Calculated properties

Formula	System	Functional	Remark	Energy change on moving the solute from a substitutional site in bulk Cu to the segregation site [eV]
Mg at the coincidence interface of Cu(111) with Al-terminated α-Al2O3(0001)	substituting on the most compressed Cu site, one solute atom per 0.72 nm², matched at 13:4 surface cells, rotated by 13.9°, Al2O3 strained by -4.2% and -4.2%	DFT (r2SCAN)	not checked against measurements; an idealized interface, with no sites tried inside the Al2O3; the cell's two interfaces act on each other across the thin layer	-2.13